Crystal & Symmetry & System & Functional & Result \\
\hline
NiO (nickel oxide) & - & 2D slab, uniaxially strained in-plane by +2.4%, normal to a shortest lattice vector & PBEsol & density of states within about 0.2 eV of the Fermi energy 0.709 states/eV per atom; spin polarization near E$_{F}$ -40.31 %; largest single-site spin moment (m$_{max}$) 0.868 μB; strain energy 6.722 meV/atom; σ$_{2D}$ (uniaxial, tensile positive) 2.395 N/m \\
Pb1 Te3 Zr1 & R3m, rhombohedral & - & optB88-vdW & density of states within about 0.2 eV of the Fermi energy 0.300 states/eV per atom \\